First-principles data

Q: What does PBE give for a nanosheet of Bi3SbTe6?
A: The electron affinity is 4.32 eV.